Calculated properties

compound  symmetry  system  theory  remark  result  experiment
α-MgCl2  -  under +5.4% shear between [1-100] and [11-20]  HSE06+BSE  -  lowest direct exciton binding energy 0.648 eV; optical gap (lowest bright exciton) 6.347 eV; RI at 589 nm (incl. excitons) 1.828  unstrained MgCl2 (R-3m): refractive index = 1.675 (at 589 nm)
NaLiHfF6  P312  -  G0W0+BSE  -  lowest direct exciton binding energy 3.590 eV; optical gap (lowest bright exciton) 8.961 eV; RI at 589 nm (incl. excitons) 1.478  -
BaClBr  R-3m, rhombohedral  -  HSE06+BSE  -  lowest direct exciton binding energy 0.771 eV; optical gap (lowest bright exciton) 5.661 eV; RI at 589 nm (incl. excitons) 1.908  -
Sr2AlO3H  I4mm  at 3 GPa  HSE06+BSE  -  lowest direct exciton binding energy 0.627 eV; optical gap (lowest bright exciton) 5.322 eV; RI at 589 nm (incl. excitons) 2.028  -
M-type LuTaO4  C2/c  -2.4% biaxial strain in the (001) plane, other dimensions held  HSE06+BSE  doubtful  lowest direct exciton binding energy 0.651 eV; optical gap (lowest bright exciton) 5.318 eV; RI at 589 nm (incl. excitons) 2.208  -
TeO2  Fdd2, orthorhombic  at 15 GPa  HSE06+BSE  -  lowest direct exciton binding energy 0.353 eV; optical gap (lowest bright exciton) 4.679 eV; RI at 589 nm (incl. excitons) 2.477  TeO2 (phase not stated) at ambient pressure: refractive index = 2.35 (visible)
scheelite SrWO4  I41/a  -0.8% uniaxial strain along [110]  HSE06+BSE  -  lowest direct exciton binding energy 1.796 eV; optical gap (lowest bright exciton) 4.606 eV; RI at 589 nm (incl. excitons) 1.949  unstrained SrWO4 (I41/a): refractive index = 1.8719 (at 589 nm, along c)
CaHgBr2  R-3m  -  HSE06+BSE  -  lowest direct exciton binding energy 0.807 eV; optical gap (lowest bright exciton) 3.314 eV; RI at 589 nm (incl. excitons) 2.268  -
K3LuTa2O8  P-3m1  on the lattice of K3LuV2O8  HSE06+BSE  doubtful  lowest direct exciton binding energy 1.470 eV; optical gap (lowest bright exciton) 4.643 eV; RI at 589 nm (incl. excitons) 1.884  -
Rb2LiBiCl6  Fm-3m, cubic  -  G0W0+BSE  -  lowest direct exciton binding energy 0.947 eV; optical gap (lowest bright exciton) 5.219 eV; RI at 589 nm (incl. excitons) 1.866  -
CaHfO3  Cmcm, orthorhombic  -  G0W0+BSE  -  lowest direct exciton binding energy 0.454 eV; RI at 589 nm (incl. excitons) 2.069  -
ceria (CeO2)  Fm-3m, cubic  +0.75% [001] uniaxial strain  HSE06+BSE  doubtful  lowest direct exciton binding energy 0.428 eV; optical gap (lowest bright exciton) 3.212 eV; RI at 589 nm (incl. excitons) 2.740  unstrained CeO2 (Fm-3m): refractive index = 2.1 (infrared)
CsSrCO3F  P-6m2, hexagonal  -  HSE06+BSE  -  lowest direct exciton binding energy 1.911 eV; RI at 589 nm (incl. excitons) 1.662  -
CaOCl  C2/m, monoclinic  -  HSE06+BSE  -  lowest direct exciton binding energy 3.049 eV  -
Ta2O5  Cmmm, orthorhombic  P2/m starting geometry  HSE06+BSE  -  lowest direct exciton binding energy 0.505 eV; RI at 589 nm (incl. excitons) 2.347  Ta2O5 (phase not stated): refractive index = 2.28 (at 400 nm)
Li3MoO3F3  R3  +2% biaxial strain in the (0001) plane, other dimensions held  HSE06+BSE  -  lowest direct exciton binding energy 3.043 eV; optical gap (lowest bright exciton) 4.020 eV; RI at 589 nm (incl. excitons) 1.785  -